Computed values

Task: estimate the HSE06 on r2SCAN geometries result for an H atom (of a hydroxyl; nearest O at 0.973 and 1.93 Å; its O has In at 2.22 Å (which has 6 O), In at 2.26 Å (6 O), Zn at 2.29 Å (5 O)) at interstitial H (charge +1; as a hydroxyl; nearest metals Zn at 2.3 Å, Zn at 2.5 Å, In at 2.7 Å, In at 2.7 Å and In at 2.7 Å) in amorphous In-Zn mixed oxide with a molar In-to-Zn ratio of 1:2 (remark: such values missed their lab check, which had only other elements; a learned potential made the glass).
Answer: quadrupole coupling C_Q of ²H 0.272 MHz and field-gradient asymmetry η 0.06

Q: What does r²SCAN give for an H atom (of a hydroxyl; nearest O at 0.989 and 1.80 Å; its O has Zn at 2.10 Å (which has 4 O), Zn at 2.13 Å (4 O), In at 2.19 Å (5 O)) at interstitial H (charge -1; as a hydroxyl; nearest metals Zn at 2.5 Å, Zn at 2.6 Å, Ga at 2.7 Å, In at 2.9 Å and Zn at 3.0 Å) in amorphous In-Ga-Zn oxide (In:Ga:Zn = 1:1:2) (remark: such values missed their lab check, which had only other elements; a learned potential made the glass; metals trap two of the electrons, and in HSE06 such forms are almost never as stable as charge +1; includes a lasting rearrangement of the glass)?
A: The quadrupole coupling C_Q of ²H is 0.225 MHz and the field-gradient asymmetry η is 0.02.

Task: estimate the HSE06 on r2SCAN geometries result for an H atom (of a hydroxyl; nearest O at 0.979 and 1.96 Å; its O has Zn at 2.12 Å (which has 4 O), In at 2.17 Å (6 O), In at 2.30 Å (6 O)) at interstitial H (charge -1; as a hydroxyl; nearest metals Zn at 2.5 Å, In at 2.5 Å, Zn at 2.5 Å, In at 2.9 Å and Zn at 3.1 Å) in amorphous In-Zn mixed oxide with a molar In-to-Zn ratio of 2:1 (remark: such values missed their lab check, which had only other elements; a learned potential made the glass; it may ionize in a larger cell; metals trap two of the electrons, and in HSE06 such forms are almost never as stable as charge +1).
Answer: quadrupole coupling C_Q of ²H 0.257 MHz and field-gradient asymmetry η 0.04

Task: estimate the r²SCAN result for an H atom (neighbours Zn at 1.63 Å (which has 3 O), In at 1.89 Å (4 O); nearest O at 2.81 and 2.86 Å) at interstitial H (charge -1; as H on metal; nearest metals Zn at 1.6 Å, In at 1.9 Å, Ga at 3.4 Å, Zn at 3.5 Å and Zn at 3.5 Å) in amorphous In-Ga-Zn-O (In:Ga:Zn = 2:1:2) (remark: such values missed their lab check, which had only other elements; a learned potential made the glass; usually not the lowest form at this charge).
Answer: quadrupole coupling C_Q of ²H 0.069 MHz and field-gradient asymmetry η 0.31